Compound & Symmetry & System & Functional & Remark & Result \\
\hline
orthorhombic GaInS$_3$ & #36 & 2D slab, 1L nanosheet & HSE06+D3(BJ) & - & ionization energy 7.48 eV \\
AgAl & P4/mmm & (100) surface, 4.3 Å film & DFT (r2SCAN) & - & mean distance to the nearest neighbour 2.785 Å; distance between the film's outermost nuclei 2.783 Å; shortest distance between two atoms 2.771 Å \\
GaAlSe2 & - & Bi substituting for Se (next to 3 Ga) in a sheet, 12.5% Bi & DFT (r2SCAN) & - & height between the outermost atoms 5.344 Å; mean distance from the doped site to its 3 nearest neighbours 2.756 Å; change in area per atom 0.240 % \\
Ti3CN2 & Cmcm & - & DFT (r2SCAN) & - & lattice constant a 4.252 Å; lattice constant b 12.82 Å; lattice constant c 4.261 Å; density 5.250 g/cm³; mean distance to the nearest neighbour 2.116 Å; shortest distance between two atoms 2.097 Å \\
monoclinic InSc$_3$Li$_4$Te$_8$ & #12 & - & DFT-PBEsol & - & transverse speed of sound in a polycrystal 2.143 km/s; elastic Debye temperature 242.8 K \\
cubic Fe$_3$Mn$_5$Nb$_8$ & #221 & - & hybrid DFT (HSE06) & - & density of states within about 0.4 eV of the Fermi level 0.446 states/eV per atom; spin polarisation near the Fermi level 19.22 %; largest spin moment on one atom 2.431 μB \\
Ca2RhPdN & P4/mmm & - & DFT (r2SCAN) & - & lattice constant a 4.961 Å; lattice constant c 3.748 Å \\
Sc2CuGe2 & C2/m & - & DFT-PBEsol & - & volume 17.0 Å³ per atom \\
tetragonal In$_5$Hf$_4$Mg(1 0 1) slab & #123 & 12.2 Å thick & PET-OMAD-S (machine-learned potential) & - & surface energy 1.42 J/m² \\
tetragonal AlCo$_8$(1 0 1) slab & #139 & 9.4 Å thick & DFT (r2SCAN) & - & surface energy 2.63 J/m² \\
tetragonal Au$_4$CoRu$_4$ & #139 & - & DFT-PBEsol & - & magnetic moment 0.36 μB per atom \\
orthorhombic Y$_3$Si(0 1 0) slab & #62 & 9.0 Å thick & DFT (LDA) & doubtful: it includes the strain energy of another functional's geometry & surface energy 1.31 J/m² \\
trigonal SnIr & #164 & point defect $\mathrm{Pb_{Ir}}$, substituted fraction x = 1/18 & MS-PBEl & - & density of states within about 0.4 eV of the Fermi level 0.434 states/eV per atom \\
CaCuW2O8 & P-1 & F substituting for O (site 4 of 4), 1 in 32 & r2SCANh & - & theoretical gap between filled and empty levels 0.000 eV; net spin moment of the cell 3 μB; largest spin moment on one atom 0.596 μB \\
monoclinic Ga$_3$BNP$_3$ & #8 & - & MACE-MPA-0 (machine-learned potential) & - & formation energy -0.22 eV per atom \\
monoclinic Pt$_4$SeS$_7$ & #6 & - & TM & doubtful & electron effective mass 0.57 electron masses \\
hexagonal Hf$_2$S & #194 & point defect $\mathrm{B_{S}}$, substituted fraction x = 1/8 & OFR2 & - & density of states within about 0.4 eV of the Fermi level 0.417 states/eV per atom \\
tetragonal Al$_4$Ga$_3$As$_7$ & #119 & point defect $\mathrm{Sn_{Ga}}$ (site 1 of 2), substituted fraction x = 1/6 & DFT (r2SCAN) & - & substitution energy 1.84 eV \\
Sc3SiN & P4/mbm & (100) surface, 6.0 Å film & DFT (LDA) & doubtful: it includes the strain energy of another functional's geometry & surface energy 1.71 J/m² \\
trigonal PtTiHfS$_6$ & #156 & point defect $\mathrm{S_{Pt}}$ (q = 0), supercell of 36 atoms & rVV10 & - & theoretical gap between filled and empty levels 0.106 eV \\
Sr5Au2Ga & Fmmm & neutral Sr vacancy (9-fold site), 32-atom cell & HISS & - & density of states within about 0.4 eV of the Fermi level 0.565 states/eV per atom \\
tetragonal SnCd$_2$GeAs$_4$ & #121 & - & DFT (r2SCAN) & - & volume 26.8 Å³ per atom \\
triclinic Al$_3$GaB$_4$CN$_7$ & #1 & middle dopant pair & HISS & doubtful: the cells may differ in a second way, such as a distortion that only some of them made, so their differences needn't come from the stated change & theoretical widest gap near the Fermi level 3.505 eV; theoretical gap between filled and empty levels 3.505 eV \\
hexagonal Al$_6$FeGe$_2$ & #189 & - & WC & - & density of states within about 0.2 eV of the Fermi level 0.303 states/eV per atom \\
MgCdTe2 & R3m & (11-20) surface, 4.6 Å film & HSE12 & - & theoretical smallest direct gap 3.415 eV \\
ZrMoS2Te2 & P3m1 & neutral S vacancy (next to 3 Mo), 24-atom cell & r2SCAN+rVV10 & - & density of states within about 0.4 eV of the Fermi level 0.490 states/eV per atom \\
rhombohedral ZrLaN$_2$ & #166 & point defect $\mathrm{Mo_{Zr}}$, substituted fraction x = 1/7 & DFT (r2SCAN) & - & substitution energy 3.71 eV \\
tetragonal Ir$_3$Sc$_2$Y(1 1 0) slab & #123 & 4.6 Å thick & DFT (r2SCAN) & doubtful & work function 3.82 eV \\
2H β-GaSe & - & point defect $\mathrm{Ti_{Ga}}$, substituted fraction x = 1/16 & DD-PBE0 & - & theoretical gap between filled and empty levels 0.000 eV; net spin moment of the cell 1 μB; largest spin moment on one atom 0.800 μB \\
tetragonal InZn$_2$Au$_2$ & #139 & - & HSEsol & - & density of states within about 0.4 eV of the Fermi level 0.278 states/eV per atom \\
Ir3RhAl4 & I4/mmm & - & DFT-PBEsol & - & formation energy -0.97 eV per atom \\
trigonal CrLiRb$_2$Br$_6$(10$\bar{1}$0) slab & #164 & 18.9 Å thick & DFT-PBEsol & - & ionization energy 5.23 eV \\